Q: What does HSE06 hybrid DFT give for tungsten replacing hafnium (W(Hf)) in baddeleyite-type hafnia (charge -1, spin 3/2, about C1 symmetry, nucleus: Hf with 7 O at 2.02 to 2.26 Å, 3.35 Å from the atom with the most spin) (remark: hardly checked against measurements for such a metal; the isotropic part lacks core polarization)?
A: The principal ¹⁷⁷Hf hyperfine value (smallest in size) is 4.99 MHz, the principal ¹⁷⁷Hf hyperfine value (middle in size) is 5.51 MHz and the principal ¹⁷⁷Hf hyperfine value (largest in size) is 5.81 MHz.

Q: What does HSE06 hybrid DFT give for the aluminum-vacancy pair (Al(Hf)–Vac(O)) in HZO (space group #7) (polar orthorhombic phase, Hf and Zr in alternate (001) planes, charge +2, spin 1/2, on the O site with 2 Hf and 2 Zr at a mean 2.19 Å, about C1 symmetry, nucleus: Hf with 7 O at 2.05 to 2.29 Å, 3.75 Å from the atom with the most spin) (remark: the isotropic part lacks core polarization)?
A: The principal ¹⁷⁷Hf hyperfine value (smallest in size) is -5.36 MHz, the principal ¹⁷⁷Hf hyperfine value (middle in size) is -6.09 MHz and the principal ¹⁷⁷Hf hyperfine value (largest in size) is -6.16 MHz.

Task: estimate the HSE06 hybrid DFT result for the hydrogen-hydrogen pair (Hᵢ–Hᵢ) in zircon-type hafnium orthosilicate (charge -1, spin 1/2, about C2 symmetry, nucleus: Hf with 8 O at 2.11 to 2.31 Å, 3.1 Å from the atom with the most spin, mean of 2 alike) (remark: this charge is never the stable one; the isotropic part lacks core polarization).
Answer: principal ¹⁷⁷Hf hyperfine value (smallest in size) 6.46 MHz, principal ¹⁷⁷Hf hyperfine value (middle in size) 6.79 MHz and principal ¹⁷⁷Hf hyperfine value (largest in size) 7.56 MHz